Al5N4P (Imm2, no. 44)
functional: r2SCAN
density: 3.088 g/cm³
mean distance to the nearest neighbour: 1.937 Å
lattice constant a: 3.226 Å
lattice constant b: 16.45 Å
lattice constant c: 4.498 Å
mean distance from Al to its 3 nearest neighbours: 1.942 Å

Na5AsO4Te (P4/nmm)
functional: HSE06
density: 2.854 g/cm³
mean distance to the nearest neighbour: 2.087 Å
lattice constant a: 7.450 Å
lattice constant c: 7.996 Å
mean distance from As to its 4 nearest neighbours: 1.689 Å

Mg-Mo-Ni-Rh compound Mg2Mo4NiRh5 (I4/mmm, no. 139)
functional: r2SCAN
density: 9.658 g/cm³
mean distance to the nearest neighbour: 2.685 Å
lattice constant a: 3.936 Å
lattice constant c: 22.32 Å
mean distance from Rh to its 12 nearest neighbours: 2.731 Å
mean distance from Ni to its 12 nearest neighbours: 2.744 Å

tin selenide (Sn4Se5) (I4/m, no. 87)
functional: r2SCAN
density: 5.823 g/cm³
mean distance to the nearest neighbour: 2.807 Å
lattice constant a: 9.206 Å
lattice constant c: 5.853 Å
mean distance from Se to its 4 nearest neighbours: 2.891 Å

HfZrNb4Mo2B8 (P2/m, no. 10)
functional: r2SCAN
density: 7.724 g/cm³
mean distance to the nearest neighbour: 2.293 Å
lattice constant a: 5.657 Å
lattice constant b: 3.268 Å
lattice constant c: 10.86 Å
β of the conventional cell: 100.0 °

VMnS4 (P-1)
functional: r2SCAN+rVV10
density: 3.626 g/cm³
mean distance to the nearest neighbour: 2.346 Å
mean distance from V to its 6 nearest neighbours: 2.365 Å

vanadium selenide (V3Se2) (I4/mmm, no. 139)
functional: r2SCAN+D3(BJ)
density: 6.401 g/cm³
mean distance to the nearest neighbour: 2.534 Å
mean distance from Se to its 5 nearest neighbours: 2.535 Å

Fe2BiSbO8 (Immm, no. 71)
functional: r2SCAN
remark: not the ground state
density: 6.811 g/cm³
mean distance to the nearest neighbour: 2.005 Å
lattice constant a: 6.316 Å
lattice constant b: 6.543 Å
lattice constant c: 6.731 Å
mean distance from Bi to its 6 nearest neighbours: 2.099 Å

Cs2Au2I5Br (Fmm2, no. 42)
functional: r2SCAN
density: 5.510 g/cm³
mean distance to the nearest neighbour: 2.930 Å
mean distance from Br to its nearest neighbour: 2.466 Å
mean distance from I to its nearest neighbour: 2.671 Å

Fr3KBr3Cl (Amm2)
functional: HSE06
density: 4.304 g/cm³
mean distance to the nearest neighbour: 3.508 Å
lattice constant a: 5.126 Å
lattice constant b: 14.39 Å
lattice constant c: 10.29 Å
mean distance from Br to its 6 nearest neighbours: 3.639 Å

francium hafnium zirconium telluride (Fr8HfZrTe8) (Amm2, no. 38)
functional: HSE06
density: 5.233 g/cm³
mean distance to the nearest neighbour: 3.285 Å
lattice constant a: 11.19 Å
lattice constant b: 11.18 Å
lattice constant c: 15.60 Å
mean distance from Hf to its 4 nearest neighbours: 2.722 Å

In2Al5GaTe2Se2S4 (Cm)
functional: HSE06+D3
density: 3.881 g/cm³
mean distance to the nearest neighbour: 2.454 Å
lattice constant a: 34.12 Å
lattice constant b: 3.795 Å
lattice constant c: 6.540 Å
β of the conventional cell: 99.69 °

GeSnO4 (I41md, no. 109)
functional: PBEsol
density: 6.518 g/cm³
mean distance to the nearest neighbour: 1.914 Å
lattice constant a: 6.528 Å
lattice constant c: 6.106 Å
mean distance from Sn to its 6 nearest neighbours: 2.047 Å

CaPb2SnTeS3 (Pm)
functional: r2SCAN
density: 5.928 g/cm³
mean distance to the nearest neighbour: 2.826 Å
lattice constant a: 7.456 Å
lattice constant b: 4.259 Å
lattice constant c: 7.489 Å
β of the conventional cell: 110.2 °

TaRhCu4 (F-43m)
functional: r2SCAN
density: 11.85 g/cm³
mean distance to the nearest neighbour: 2.503 Å
lattice constant a: 6.707 Å
mean distance from Cu to its 6 nearest neighbours: 2.371 Å

aluminum gallium selenide (AlGaSe2) (Cm, no. 8)
functional: r2SCAN+D3(BJ)
density: 4.265 g/cm³
mean distance to the nearest neighbour: 2.435 Å
lattice constant a: 6.519 Å
lattice constant b: 11.29 Å
lattice constant c: 8.370 Å
β of the conventional cell: 105.0 °